DFT results

| Compound | Space group | System | Functional | Remark | Result |
|---|---|---|---|---|---|
| CsSrBiBr6 | P312 | +0.8% biaxial strain in the (11-20) plane | PBEsol | without LO-TO splitting | highest optical phonon frequency at Γ 160 cm^-1 |
| Ti8In | #139 | - | r2SCAN | - | a-axis lattice constant 8.941 Å; lattice parameter c 3.988 Å; mass density 5.186 g cm⁻³; mean NN distance 2.842 Å |